| Crystal | System | Method | Remark | E(TS) − E(adsorbed state) [eV] | Relative energy of the transition state, with the separated reactants as zero [eV] | Transition-state energy relative to the adsorbed products [eV] | Overall activation barrier including product desorption (maximum energy increase from any state to a subsequent one) [eV] |
|---|---|---|---|---|---|---|---|
| hydroxylated α-cristobalite SiO2(101) surface with a single-silanol density of 4.9 OH/nm² | etch step (*O)3Si(CH3) + O(g) → (*O)3Si(CH2•) + OH(g) (O• taking H), periodic surface cell, 1.63 nm² in area | HSE06-D3(BJ)//r2SCAN+rVV10 | this method missed its lab check on barriers; semilocal DFT tends to lower or remove radicals' barriers | 0.20 | 0.03 | 0.45 | 0.45 |